At the hybrid DFT (HSE06) level, B in an interstitial position in InAl$_{7}$N$_{8}$ (#8) (chemically ordered alloy, elemental reservoirs (Δμ$_{i}$ = 0 for all species)) (remark: a lower state may be missing; not checked against measurements) shows a defect formation energy at the valence band maximum (q = -1) of 9.50 eV.
At the r²SCAN with HSE06 band edges level, F on O's site in HfZrO4 (Cmmm) (on the 4g site with 1 Hf + 2 Zr neighbours at a mean 2.10 Å, in the growth that favours it most, with chemical potentials relative to the elements of -4.97 eV for F and -5.42 eV for O) (remark: the host itself is unstable; the chemical potentials are unsure; not checked against measurements) shows a defect formation energy at the valence band maximum (q = +1) of -4.07 eV, a defect formation energy at the valence band maximum (q = -1) of 5.94 eV and a midgap formation energy of -1.42 eV.
At the r²SCAN+rVV10 with HSE06 band edges level, P replacing Mo in rhombohedral moly disulfide (at the chemical-potential limit giving the lowest formation energy, Δμ(P) = -0.33 eV, Δμ(Mo) = -2.66 eV (elemental references)) (remark: not checked against measurements) shows a defect formation energy at the valence band maximum (q = +1) of 3.13 eV, a defect formation energy at the valence band maximum (q = 0) of 3.09 eV, a defect formation energy at the valence band maximum (q = -1) of 3.45 eV, a defect formation energy at the valence band maximum (q = -2) of 5.06 eV and a midgap formation energy of 2.73 eV.
According to r²SCAN with HSE06 band edges, Zn in an interstitial position in wurtzite aluminium nitride (at the chemical-potential limit giving the lowest formation energy, Δμ(Zn) = 0 eV (elemental reference)) (remark: a lower state may be missing; not checked against measurements) has a defect formation energy at the valence band maximum (q = +2) of 0.59 eV, a defect formation energy at the valence band maximum (q = +1) of 4.68 eV, a defect formation energy at the valence band maximum (q = 0) of 8.54 eV, a defect formation energy at the valence band maximum (q = -1) of 14.21 eV, a defect formation energy at the valence band maximum (q = -2) of 20.65 eV and a defect formation energy at the valence band maximum (q = -3) of 26.12 eV.
At the r²SCAN with HSE06 band edges level, Cu replacing Si in 4H-carborundum (#186) (Wyckoff site 2b, coordination number 4 with C ligands, mean distance 1.89 Å, optimal growth conditions for this dopant, elemental-referenced chemical potentials 0 eV (Cu) and -0.59 eV (Si)) (remark: not checked against measurements) shows a defect formation energy at the valence band maximum (q = 0) of 4.64 eV, a defect formation energy at the valence band maximum (q = -1) of 6.16 eV, a defect formation energy at the valence band maximum (q = -2) of 8.27 eV and a midgap formation energy of 4.59 eV.
According to r²SCAN+rVV10 with HSE06 band edges, interstitial Mo in monoclinic As2Se3 (P21/c) (in the growth that favours it most, with chemical potentials relative to the elements of -1.8 eV for Mo) (remark: a lower state may be missing; not checked against measurements) has a defect formation energy at the valence band maximum (q = +3) of 0.94 eV, a defect formation energy at the valence band maximum (q = +2) of 1.54 eV, a defect formation energy at the valence band maximum (q = +1) of 2.14 eV, a defect formation energy at the valence band maximum (q = 0) of 3.02 eV, a defect formation energy at the valence band maximum (q = -1) of 4.29 eV and a defect formation energy at the valence band maximum (q = -2) of 5.88 eV.
At the r²SCAN with HSE06 band edges + a hydrogenic model with r²SCAN's band mass level, Sb replacing Si in GeSi$_{3}$ (#115) (chemically ordered alloy, 2g lattice site, coordination shell of 2 Si and 2 Ge with mean radius 2.38 Å, chemical potential limit most favourable to the defect (Sb: 0 eV, Si: 0 eV, pure elements taken as zero)) (remark: not checked against measurements) shows a defect formation energy at the valence band maximum (q = 0) of 1.04 eV.
At the r²SCAN with HSE06 band edges level, Ti in an interstitial position in hafnium(IV) oxide (HfO$_{2}$) (#29) (at the chemical-potential limit giving the lowest formation energy, Δμ(Ti) = -0.22 eV (elemental reference)) (remark: a lower state may be missing; not checked against measurements) shows a defect formation energy at the valence band maximum (q = +3) of -7.10 eV, a defect formation energy at the valence band maximum (q = +2) of -3.82 eV, a defect formation energy at the valence band maximum (q = +1) of 0.40 eV, a defect formation energy at the valence band maximum (q = 0) of 4.82 eV, a defect formation energy at the valence band maximum (q = -1) of 10.34 eV and a defect formation energy at the valence band maximum (q = -2) of 15.59 eV.
At the r²SCAN with HSE06 band edges level, C replacing O in wurtzite zinc monoxide (#186) (at the chemical-potential limit giving the lowest formation energy, Δμ(C) = 0 eV, Δμ(O) = -3.28 eV (elemental references)) (remark: the defect may not keep this charge in a larger cell; not checked against measurements) shows a defect formation energy at the valence band maximum (q = -2) of 9.62 eV.
According to r²SCAN with HSE06 band edges, Ba on Cu's site in Cu2O (Pn-3m) (in the growth that favours it most, with chemical potentials relative to the elements of -4.32 eV for Ba and 0 eV for Cu) (remark: not converged with the cell's size; not checked against measurements) has a defect formation energy at the valence band maximum (q = +1) of 0.69 eV and a midgap formation energy of 1.70 eV.
At the hybrid DFT (HSE06) level, La on W's site in 2H-WSe2 (P63/mmc) (with the pure elements as reservoirs) (remark: not converged with the cell's size; a hybrid suits this metal reservoir poorly; not checked against measurements) shows a defect formation energy at the valence band maximum (q = 0) of 1.23 eV and a defect formation energy at the valence band maximum (q = -2) of 2.51 eV.
According to r²SCAN+rVV10 with HSE06 band edges + a hydrogenic model with r²SCAN's band mass, Be replacing In in cubic indium monoarsenide (#216) (at the chemical-potential limit giving the lowest formation energy, Δμ(Be) = -0.11 eV, Δμ(In) = -0.42 eV (elemental references)) (remark: not checked against measurements) has a defect formation energy at the valence band maximum (q = 0) of 0.80 eV.